Computed values

Ti1 Zn4 Zr5 (P4/mmm, no. 123), neutral V_Ti, 40-atom simulation cell, with respect to the elemental phases / r2SCAN+SOC (remark: doubtful: it includes the strain energy of another functional's geometry) / defect formation energy 2.04 eV
BaSr3S4 (Cmmm), neutral Ba-on-Sr antisite (site 2 of 2), 48-atom cell, from the pure elements / r²SCAN / defect formation energy 0.10 eV
Mo2 N3 Zr1 (P6_3/mcm, no. 193), neutral V_N, 36-atom simulation cell, with respect to the elemental phases / HSE (remark: doubtful: it includes the strain energy of another functional's geometry) / defect formation energy 2.56 eV
Ca1 Cu2 S4 Si1 (I-42m, no. 121), neutral V_Si, 32-atom simulation cell, with respect to the elemental phases / HSE (remark: doubtful: it includes the strain energy of another functional's geometry) / defect formation energy 5.80 eV
Al1 N2 Sc1 (Pmc2_1, no. 26), neutral Al_i, 32-atom simulation cell, with respect to the elemental phases / GGA-PBEsol / defect formation energy 4.00 eV
Ca1 Ge1 In1 (P6_3/mmc, no. 194), neutral V_In, 36-atom simulation cell, with respect to the elemental phases / PET-OMat-S (machine-learned potential) / defect formation energy 0.60 eV
Mg1 Rh3 Ti2 (P4/mmm, no. 123), neutral V_Rh (next to 4 Mg, 6 Rh and 4 Ti), 24-atom simulation cell, with respect to the elemental phases / HSE (remark: doubtful: it includes the strain energy of another functional's geometry) / defect formation energy 2.75 eV
As3 In8 N3 P2 (Pm, no. 6), neutral V_N (site 2 of 3), 32-atom simulation cell, with respect to the elemental phases / GGA-PBEsol / defect formation energy 0.21 eV
Nb2 Pt1 Si2 (P4/mbm, no. 127), neutral V_Nb, 30-atom simulation cell, with respect to the elemental phases / PET-MAD-S 1.6 (machine-learned potential) / defect formation energy 1.62 eV
Pt13 Rh3 (Amm2, no. 38), neutral V_Rh (next to 11 Pt and 1 Rh), Rh-rich case, periodic cell with 32 atoms / vdW-DF (remark: doubtful: it includes the strain energy of another functional's geometry) / defect formation energy 0.23 eV
YScAgCu (P4mm), neutral Ag-on-Y antisite, 32-atom cell, from the pure elements / r2SCAN+SOC (remark: doubtful: it includes the strain energy of another functional's geometry) / defect formation energy 0.71 eV
N1 O1 Zr3 (R-3, no. 148), neutral Zr_i, 30-atom simulation cell, with respect to the elemental phases / GGA-PBEsol / defect formation energy 5.17 eV
Hg3 S8 Zn5 (Pm, no. 6), neutral V_S (site 2 of 8), 32-atom simulation cell, with respect to the elemental phases / AM05 (remark: doubtful: it includes the strain energy of another functional's geometry) / defect formation energy 2.18 eV
Ge2 Si1 Sn1 (Amm2, no. 38), neutral V_Sn (next to 4 Ge), 32-atom simulation cell, with respect to the elemental phases / DFT-LDA (remark: doubtful: it includes the strain energy of another functional's geometry) / defect formation energy 2.62 eV
palladinite (palladium oxide), neutral H_i, O-rich case, periodic cell with 32 atoms / vdW-DF (remark: doubtful: it includes the strain energy of another functional's geometry) / defect formation energy 0.58 eV
Ag1 Al1 Cu1 Ti1 (P4mm, no. 99), neutral V_Al, 32-atom simulation cell, with respect to the elemental phases / r²SCAN (remark: doubtful) / defect formation energy 2.87 eV